First-principles data

| Compound | Symmetry | System | Method | Remark | Result |
|---|---|---|---|---|---|
| wurtzite-type AlN containing 8.33 at.% substitutional arsenic on an anion basis | - | zero stress, Al48N44As4 supercell, lowest-energy unconstrained polarization switching path found for 48 formula units | r2SCAN | not checked against measurements | ferroelectric switching barrier 80.8 meV per formula unit |
| α-cristobalite SiO2(101) with a single-silanol density of 4.9 nm⁻² | - | band of the symmetric Si-O stretch of O bonded to two Si (mixed with the motion of the slab's own bonds; one mode per cell) at the reacting site after the step O-H* + SiPh(OMe)3 → O-SiPh(OMe)2* + MeOH, 1.6 nm² per periodic cell | r²SCAN+rVV10 | the product may have lower forms | average bond length for the stretching mode 1.613 angstrom; longitudinal Cartesian force constant between the bonded atoms 26.7 eV/Å² |
| (0001) surface of titanium carrying 3.4 I per nm² on the terrace | - | etch step *TiI2 + *I → TiI3(g) (the Ti is an adatom, and takes I from the terrace), 1.19 nm² slab cell | transition-state theory on RPBE//r²SCAN+rVV10 | not checked against measurements; its electronic state is in doubt; r2SCAN+rVV10's magnetism here may be an artefact; the products lie above the transition state; the saddle may be that of another motion | log10 of the rate constant for crossing the barrier (in s⁻¹) at 25 °C 6.7; log10 of the rate constant for crossing the barrier (in s⁻¹) at 250 °C 9.1; log10 of the rate constant for crossing the barrier (in s⁻¹) at 600 °C 10.4 |
| a-HfO2 with F coverage of 6.7 nm⁻² | - | Br atom (bonded to H, and to Hf of the surface; donating an H bond to F) of intact adsorbed HBr, adsorbed at an areal density of 0.84/nm² | r²SCAN ΔSCF on r²SCAN+rVV10 geometries | its lab check passed, but had no case like this; one small patch, and a learned potential made the glass; the surface is metastable, as it has a lower form; at best metastable, as a reacted form is lower; a bond of the surface opens | EB(Br 3d5/2) (adsorbate-free surface E_vac = 0, calibrated to one experimental line) 75.76 eV |
| diamond-cubic Ge | Fd-3m, no. 227 | vanadium interstitial, at the measured lattice, charge +1, spin 2, about Td symmetry, nucleus: Ge with 4 Ge at 2.45 Å, 4.71 Å from the atom with the most spin, mean of 12 alike | HSE06 | a mean over unlike nuclei or directions; the isotropic part lacks core polarization | germanium-73 hyperfine tensor eigenvalue closest to zero -1.38 MHz; intermediate-magnitude principal value of the ⁷³Ge hyperfine tensor -1.40 MHz; largest-magnitude principal value of the ⁷³Ge hyperfine tensor -1.44 MHz |
| MoC | P-6m2 | Re on Mo's site | r2SCAN | not checked against measurements | Re impurity formation energy, referenced to bulk Re and bulk Mo 0.00 eV |
| amorphous InZnO_x (In/Zn = 5/1) | - | O atom (bonded to 3 In and 1 Zn at 2.09 to 2.16 Å), defect-free, melt-quenched sample 4 | r2SCAN | such values missed their lab check; a learned potential made the glass | nuclear quadrupole coupling constant C_Q of ¹⁷O -3.04 MHz; quadrupolar asymmetry 0.64 |
| alpha-Al2O3 | R-3c, no. 167 | Zr_{Al}-H_{i} pair, charge -2, spin 1, about C3 symmetry, nucleus: O with 4 Al at 1.84 to 2.00 Å, 3.21 Å from the atom with the most spin, mean of 3 alike | r²SCAN on HSE06 geometries | in a test radical the isotropic part was over 25% off the all-electron value | isotropic ¹⁷O hyperfine constant A_iso -10.6 MHz; uniaxial hyperfine constant b of the oxygen-17 nucleus (A∥ = a + 2b) -0.95 MHz |
| amorphous In-Zn oxide (In:Zn = 1:5) | - | Zn atom (with a share of the trapped electrons; neighbours O at 1.97, 2.03 and 2.10 Å; nearest metal Zn at 2.56 Å; 1.56 Å from the defect) at an O vacancy (charge 0; the missing O was bonded to 4 Zn; nearest metals Zn at 1.6 Å, Zn at 1.7 Å, Zn at 1.8 Å, Zn at 2.5 Å and In at 3.0 Å) | LAK on r²SCAN geometries | such values missed their lab check; a learned potential made the glass; it may ionize in a larger cell | ⁶⁷Zn quadrupolar coupling constant C_Q 14.3 MHz; quadrupolar asymmetry 0.73 |
| Hf(NH2)Cp2Cl adsorbed on Hf/N-terminated HfN(100) | - | - | r²SCAN+rVV10//rev-vdW-DF2 | the same calculation in rev-vdW-DF2 missed its lab check | E_f [Hf(s)/CH4(g)/HCl(g)/NH3(g)/H2(g) references] 5.30 eV |
| Si2H6 adsorbed on Si-terminated PtSi(011) (axes b < a < c) precovered with 15.8 Si per nm² | - | 1.58 nm² cell | RPBE//rev-vdW-DF2 | the same calculation in rev-vdW-DF2 missed its lab check on clean surfaces; the search may have missed a lower arrangement of the layer | binding energy to the surface (negative if bound) 0.23 eV; coverage-induced change in adsorption energy from the clean surface (positive if weaker) 0.01 eV |
| gaseous SbCl2I | - | name: dichloroiodoantimony | binary-encounter-Bethe (BEB) theory on G0W0 levels//ωB97X-D3(BJ) | not checked against measurements | electron kinetic energy at the ionisation cross-section peak (E_peak) 59 eV |
| bare GaP(110) | - | etch step *PH2 + *PH → *P + PH3(g) (PH3 forming from PH2 and a neighbouring PH; once the site has reacted with 3 HF), 1.25 nm² cell | RPBE//r²SCAN+rVV10 | not checked against measurements; the initial surface may have a lower form; the product's form varies between like surfaces | activation energy of the reverse reaction starting from the adsorbed products 0.34 eV |
| AlN(10-10) surface with each top-layer Al capped by one NH2 and each top-layer N by one H | - | band of the Al-N stretch of NH2 bonded to Al and Hf (2 modes per cell) at the reacting site after the step N-H* + N-Hf(NH2)3* → (N)2Hf(NH2)2* + NH3 (earlier: HfCl4 binds at N-H and loses Cl as HCl, then NH3 replaces the grafted group's Cl with NH2, releasing HCl (three times)), 0.9 nm² per periodic cell | rev-vdW-DF2 | the product may have lower forms | intensity-weighted mean harmonic frequency 612 cm⁻¹ |
| beta-Si3N4 | - | Si_{N}-Si_{N} pair, charge -2, on the N site with 3 Si at 1.73 to 1.74 Å, atom: N with 3 Si at 1.71 to 1.77 Å, 2.9 Å from the defect | r2SCAN | - | ground-state partial charge on nitrogen from Bader analysis -2.33 e; Bader charge difference Δq of N (defective minus pristine crystal) -0.02 e |
| (2×2)-O/Ru(0001) (0.25 ML, hcp hollow) | - | C atom (bonded to 2 H, C and P) of intact adsorbed BuPO3H2, adsorbed at an areal density of 0.57/nm² | r²SCAN ΔSCF on r²SCAN+rVV10 geometries | not checked against measurements | core-level C 1s binding-energy shift (relative to C bonded to 2 H, C and P in gaseous BuPO3H2, after adding the adsorbate-free surface's work function) -0.55 eV; initial-state part of the C 1s shift (relative to C bonded to 2 H, C and P in gaseous BuPO3H2, after adding the adsorbate-free surface's work function) 0.82 eV; final-state (screening) part of the C 1s shift (relative to C bonded to 2 H, C and P in gaseous BuPO3H2, after adding the adsorbate-free surface's work function) -1.37 eV |
| clean GaAs(110) | - | reaction InCl(g) → InCl* (adsorption of a growth species), 1.35 nm² cell | rev-vdW-DF2//r²SCAN+rVV10 | not checked against measurements | adsorption energy (negative values indicate binding) -1.30 eV |
| Mo(110)-(2×1)-O (θ = 1/2, 3-fold hollow sites) | - | Hf atom (bonded to 4 N, and to 2 O of the surface) of intact adsorbed Hf(NEtMe)4, adsorbed at an areal density of 0.55/nm² | RPBE ΔSCF on r²SCAN+rVV10 geometries | its lab check passed, but had no case like this; its calibration, in a metal, may not carry over; at best metastable, as a reacted form is lower; less sure for a transition metal in a compound | Hf 4f7/2 core-level binding energy relative to EF (calibrated against one experimental peak) 15.52 eV |
| Si(111) with one H on each top Si atom | - | etch step (*Si)GeBr3 + Br(g) → *Si• + GeBr4(g) (Br• breaking the last Ge-Si back bond, from the Ge side), 1.15 nm² slab cell | rev-vdW-DF2//r²SCAN+rVV10 | r2SCAN+rVV10 missed its lab check on barriers; a barrierless path may exist; semilocal DFT tends to lower or remove radicals' barriers; without the halogen atom's spin-orbit coupling | energy of the transition state relative to the isolated reactants -0.06 eV |
| TaN | P-62m | Cu migration by the vacancy mechanism, on Ta's site, paired with a vacancy of Ta | optB86b-vdW on r²SCAN geometries | not checked against measurements; may not be converged with the cell's size | vacancy–solute binding energy, positive for attraction -0.29 eV |
| isolated Cl adatom on 2% biaxially compressed free-standing monolayer 2H-WS2 | - | - | HSE06 | such values missed their lab check | trap level Et − Ev (0/1-) 1.27 eV; trap depth Ec − Et (0/1-) 1.28 eV; ε(0/-1) − E_vac -4.76 eV |
| Ni2Si | Pnma | Ti migration by the vacancy mechanism, on Ni's site, paired with a vacancy of Ni, axes b < a < c | r2SCAN | not checked against measurements; activation energies built on it missed their lab check | migration barrier Em (∥ [010]) 1.70 eV; upper-bound migration barrier for diffusion in the (100) plane 1.93 eV; upper bound on the 3D migration barrier 1.95 eV; energy of the highest solute–vacancy exchange transition state above the lowest-energy solute–vacancy pair 1.19 eV |
| pristine Ir(111) | - | ordered monolayer of the carboxylic acid C13H26O2 (R-COOH → RCOO* + ½ H2, R = dodecyl), molecular coverage 3.93 nm⁻², 1 per periodic cell | r²SCAN+rVV10 on rev-vdW-DF2 geometries | not checked against measurements | work function of the bare surface 5.63 eV |
| O vacancy near the amorphous ZrO2/amorphous SiO2 interface | - | at a depth of 5.7 Å in amorphous ZrO2 from interface 2, 3-fold coordinated by Zr | TASK | one site in one model; the same calculation in HSE06 missed its lab check | effective Hubbard correlation energy U of the defect at charge 0 1.05 eV; effective Hubbard correlation energy U of the defect at charge -1 0.02 eV |